Computed values

| crystal | symmetry | functional | formation energy per atom [eV/atom] |
|---|---|---|---|
| MgCu2-type GdAl2 | - | vdW-DF3-opt2 | -0.5 |
| barium zinc oxysulfide | Cmcm, No. 63 | vdW-DF3-opt2 | -2.0 |
| orthorhombic palladium monogermanide | - | AM05 | -0.5 |
| MgNi3C (magnesium nickel carbide) | Pm-3m, No. 221 | optB88-vdW | -0.2 |